{"formula": "a-Si2N2O (NH2: 1.7 nm⁻², OH: 3.4 nm⁻², NH: 3.4 nm⁻²)", "case": "recoil ejection of Si(OH) from the surface, outward normal recoil of the entire Si(OH) group, E = 21.47 eV (1 Si-O + 2 Si-N bonds to the substrate, Si depth 2.26 Å from the topmost atom), 1.18 nm² lateral cell, 0 K, 1 trajectory, ejected fragment = kicked atoms + ligands carried along − any that split off", "xc": "r2SCAN molecular dynamics", "remark": "a learned potential made the glass", "force pulling the departing fragment back (at 5.66 fs) [eV/Å]": 8.20, "force pulling the departing fragment back (at 11.49 fs) [eV/Å]": 9.68, "force pulling the departing fragment back (at 18.41 fs) [eV/Å]": 9.16, "force pulling the departing fragment back (at 27.08 fs) [eV/Å]": 4.72, "force pulling the departing fragment back (at 37.86 fs) [eV/Å]": 3.99, "force pulling the departing fragment back (at 51.86 fs) [eV/Å]": 1.95}
{"formula": "non-crystalline HfO2 bearing 6.7 OH nm⁻², then with Br in place of OH at 6.7 nm⁻²", "case": "recoil ejection of HfBr3 from the surface, Hf at z_top − 2.07 Å (z_top = highest atom), HfBr3 kicked as one unit along the outward normal with its shared ligands, bonded to the surface via 2 Hf-O and 1 Br-Hf, A = 1.19 nm², T = 0 K, 10.58 eV recoil, single trajectory, fragment = kicked atoms + ligands that went with them − any that came off", "xc": "r2SCAN molecular dynamics", "remark": "a learned potential made the glass", "force pulling the departing fragment back (at 26.04 fs) [eV/Å]": 4.44, "force pulling the departing fragment back (at 50.04 fs) [eV/Å]": 2.50, "force pulling the departing fragment back (at 80.04 fs) [eV/Å]": 3.62, "force pulling the departing fragment back (at 113.04 fs) [eV/Å]": 0.25, "force pulling the departing fragment back (at 149.04 fs) [eV/Å]": 3.29, "force pulling the departing fragment back (at 191.04 fs) [eV/Å]": 2.59}
{"formula": "(111)-oriented aluminum with 14.5 × 10¹⁴ fluorine atoms/cm² added to its bare surface", "case": "recoil ejection of AlF from the surface, kick along the outward normal to the group AlF as a whole, which has 1 Al-Al and 4 Al-F bonds to the surface and whose Al lies 1.46 Å below the highest atom, 0.83 nm² cell at 0 K, one trajectory after a recoil of 8.315 eV, the departing fragment being the kicked atoms with any ligands that hung on them, less any that have broken away", "xc": "r2SCAN molecular dynamics", "force pulling the departing fragment back (at 134.68 fs) [eV/Å]": 1.68, "force pulling the departing fragment back (at 170.64 fs) [eV/Å]": 1.11, "force pulling the departing fragment back (at 222.94 fs) [eV/Å]": -0.39}
{"formula": "fluorinated wurtzite ZnO(0001), with 5.6 bridging F per nm²", "case": "recoil ejection of ZnF from the surface, E_kick = 6.233 eV away from the surface along its normal, on ZnF as a whole incl. bridging ligands, single run, 3 Zn-O, 1 Zn-F and 2 F-Zn anchoring bonds, Zn 1.10 Å below the topmost atom, 1.08 nm² cell, 0 K, fragment tracked as kicked atoms with attached ligands, dissociated ones removed", "xc": "r2SCAN molecular dynamics", "remark": "may be off, as the trajectory didn't conserve energy well", "force pulling the departing fragment back (at 14.95 fs) [eV/Å]": 3.38, "force pulling the departing fragment back (at 31.02 fs) [eV/Å]": 3.21, "force pulling the departing fragment back (at 51.93 fs) [eV/Å]": 2.28, "force pulling the departing fragment back (at 75.93 fs) [eV/Å]": 1.17, "force pulling the departing fragment back (at 111.93 fs) [eV/Å]": 0.72, "force pulling the departing fragment back (at 150.93 fs) [eV/Å]": 1.03}
{"formula": "OH-terminated a-SiO2, reconstructed, then dosed with HF at 2.8 nm⁻²", "case": "recoil ejection of SiF2 from the surface, centre-of-mass kick of 20.83 eV on SiF2 along the outward normal, anchored by 2 Si-O bonds, Si 3.09 Å under the highest atom, 1.45 nm² cell, 0 K, one trajectory, fragment defined as the kicked atoms plus attached ligands, excluding any that came off", "xc": "r2SCAN molecular dynamics", "remark": "a learned potential made the glass", "force pulling the departing fragment back (at 6.9 fs) [eV/Å]": 6.41, "force pulling the departing fragment back (at 13.7 fs) [eV/Å]": 8.54, "force pulling the departing fragment back (at 22.53 fs) [eV/Å]": 8.21, "force pulling the departing fragment back (at 32.47 fs) [eV/Å]": 7.19, "force pulling the departing fragment back (at 45.17 fs) [eV/Å]": 5.18, "force pulling the departing fragment back (at 63.17 fs) [eV/Å]": 4.43}
{"formula": "β-Si3N4(0001) with 6.0 NH2 and 6.0 NH per nm², then modified (NH2 replaced by Cl: 0.7 per nm²)", "case": "recoil ejection of SiCl from the surface, centre-of-mass kick of 37.37 eV on SiCl along the outward normal, anchored by 3 Si-N bonds, Si 2.30 Å under the highest atom, 1.50 nm² cell, 0 K, one trajectory, fragment defined as the kicked atoms plus attached ligands, excluding any that came off", "xc": "r2SCAN molecular dynamics", "force pulling the departing fragment back (at 39.71 fs) [eV/Å]": 3.56, "force pulling the departing fragment back (at 46.35 fs) [eV/Å]": 2.89, "force pulling the departing fragment back (at 54.13 fs) [eV/Å]": 1.99, "force pulling the departing fragment back (at 96.87 fs) [eV/Å]": 0.12}
{"formula": "(111)-oriented copper with 6.1 × 10¹⁴ hydrogen atoms/cm² added to its bare surface", "case": "recoil ejection of CuH from the surface, CuH kicked as a unit along the outward surface normal, shared ligands included, 9 Cu-Cu, 1 Cu-H and 2 H-Cu surface bonds, Cu 0.94 Å below the topmost atom, 0.66 nm² supercell, T = 0 K, one 5.365 eV recoil trajectory, fragment taken as the kicked atoms with whatever ligands clung to them, less any lost", "xc": "r2SCAN molecular dynamics", "force pulling the departing fragment back (at 134.82 fs) [eV/Å]": 0.62, "force pulling the departing fragment back (at 178.82 fs) [eV/Å]": 0.26}